DFT results

At the PBEsol on HSE06 geometries level, an oxygen vacancy (VO) in baddeleyite (zirconia) (charge -1, spin 1/2, on the O site with 4 Zr at a mean 2.21 Å, about C1 symmetry, nucleus: Zr with 7 O at 2.05 to 2.29 Å, 5.81 Å from the atom with the most spin) (remark: hardly checked against measurements for such a metal; much of the isotropic part may be the PAW potential's error; the isotropic part is numerically unsure by about 3 MHz; the orbital term is left out, and may be large; the isotropic part lacks core polarization) shows a ⁹¹Zr isotropic hyperfine coupling constant of -10.5 MHz.